HSE06 run on CaMg5AlGa (C2/c) finished: DOS near EF (about ±0.4 eV) = 0.314 states/eV per atom
HSE06 run on CuO (P42/mmc), Ge_O, 5% Ge finished: DOS near EF (about ±0.4 eV) = 0.311 states/eV per atom
MS1 run on Co5NiAl6 (P2/m) finished: DOS near EF (about ±0.4 eV) = 0.495 states/eV per atom
PBEsol run on Pd2PTe3 (P-3m1) finished: DOS near EF (about ±0.4 eV) = 0.414 states/eV per atom
PBEsol run on La2RhNi8Al (Cmmm), neutral Ni vacancy (next to 1 Al, 3 La, 7 Ni and 1 Rh), 36-atom cell finished: DOS near EF (about ±0.4 eV) = 1.032 states/eV per atom
LDA run on SrCa2Cu2 (Cc), Cu_Ca^0 (3-fold site), 30-atom cell finished: DOS near EF (about ±0.4 eV) = 0.606 states/eV per atom
PBEsol run on Mn2Al (I4/mmm), Re_Mn, 1 in 18 finished: DOS near EF (about ±0.4 eV) = 0.781 states/eV per atom
r2SCAN run on Y3PSb2 (Fmmm) finished: DOS near EF (about ±0.4 eV) = 0.103 states/eV per atom, VRH shear modulus G = 45.26 GPa, Hill-averaged Young's modulus = 111.6 GPa, νH = 0.233, polycrystalline longitudinal sound velocity = 4.891 km/s, aggregate shear-wave velocity VS = 2.887 km/s